Simulation summary

| Formula | Case | Theory | Remark | Electric quadrupole coupling constant C_Q of the O-17 nucleus [MHz] |
|---|---|---|---|---|
| amorphous-phase InGaZnO4 | O atom (bonded to 3 In and 1 Zn at 2.02 to 2.30 Å), non-defective cell, melt-quench realization 3 | HSE06 on r2SCAN geometries | such values missed their lab check; a learned potential made the glass | 2.41 |